| Compound | Space group | Theory | Remark | Result |
|---|---|---|---|---|
| ZrV2Te6 | C2/m | r2SCAN+rVV10 | - | computed energy band gap 0.00 eV |
| BaAgTe2Se4 | I-42m, #121 | r2SCAN+rVV10 | - | ΔHf -0.62 eV atom⁻¹ |
| Ca8MgCu2 | C2/m, #12 | r²SCAN | - | Ca 3d contribution to N(EF) in states per eV per Ca atom 0.61; Cu 3d contribution to N(EF) in states per eV per Cu atom 0.042 |
| Y4Pd2InGe4 | C2/m, #12 | r²SCAN | - | average net Bader charge per Y atom 1.64 e; average net Bader charge per Pd atom -0.84 e; average net Bader charge per In atom -0.48 e; average net Bader charge per Ge atom -1.10 e |
| YAg3Sc2S6 | C2/m | r²SCAN | - | atomic volume 21.6 Å3/atom |
| Cs2RuBr2F4 | Fmmm, #69 | r2SCAN+rVV10 | - | net spin moment 0.00 μ_B/atom |
| AgGaO2 | R3m, #160 | r²SCAN | - | ΔHf -1.34 eV atom⁻¹ |
| KRuH2Br8 | C2/m, #12 | r2SCAN+rVV10 shifted to the HSE06 gap | - | computed energy difference ΔE (absorption onset minus band gap) 0.02 eV; photon energy at which the direct absorption coefficient reaches 10 μm⁻¹ 1.34 eV; optical absorption coefficient for vertical transitions at a wavelength of 589 nm 25 per μm; limiting efficiency of a 0.5-micrometre-thick solar cell based on the direct absorption spectrum 25.1 % |
| SrYRh2In4 | Amm2, #38 | r²SCAN | metallic, and in good metals electrons carry most of the heat | ratio of bulk to shear moduli (K/G) 2.73; speed of sound (longitudinal) 3.88 km/s; vt 1.93 km/s; Debye velocity 2.16 km/s; Debye temperature 228 K; minimum phonon thermal conductivity 0.54 W m⁻¹ K⁻¹ |
| Ca4SiP | P4/mmm, #123 | r²SCAN | - | ε1 at 633 nm 8.3; imaginary permittivity ε″ at 633 nm 4.4 |
| CrSe3 | P21/m, #11 | r2SCAN+rVV10 | - | net spin moment 0.00 μ_B/atom |
| CaLa2Pd | Cmcm, #63 | r²SCAN | - | atomic volume 32.5 Å3/atom |
| Sm2Fe2O3Se2 | I4/mmm, #139 | r²SCAN | - | ratio of bulk to shear moduli (K/G) 1.97; speed of sound (longitudinal) 4.71 km/s; vt 2.59 km/s; Debye velocity 2.89 km/s; Debye temperature 338 K; minimum phonon thermal conductivity 0.85 W m⁻¹ K⁻¹ |
| Sr3Ir4In4 | I-43m, #217 | r²SCAN | - | Ir 5d orbital occupancy per atom 8.2; occupied Ir 5d band center relative to the Fermi level -2.49 eV; In 5s orbital occupancy per atom 1.4; occupied In 5s band center relative to the Fermi level -5.78 eV; In 5p orbital occupancy per atom 2.4; occupied In 5p band center relative to the Fermi level -2.44 eV |
| ordered VGa0.25Al0.75 | C2/m, #12 | r²SCAN | - | V 3d orbital occupancy per atom 4.0; occupied V 3d band center relative to the Fermi level -1.97 eV; Ga 4s orbital occupancy per atom 1.1; occupied Ga 4s band center relative to the Fermi level -7.66 eV; Ga 4p orbital occupancy per atom 2.5; occupied Ga 4p band center relative to the Fermi level -3.97 eV |
| MgH4S2I2 | Cmm2, #35 | r2SCAN+rVV10 | - | H 1s orbital occupancy per atom 0.6; normalized first moment of the occupied H 1s projected density of states about the VBM -5.71 eV; S 3p orbital occupancy per atom 4.5; I 5p orbital occupancy per atom 5.7; normalized first moment of the occupied I 5p projected density of states about the VBM -1.16 eV |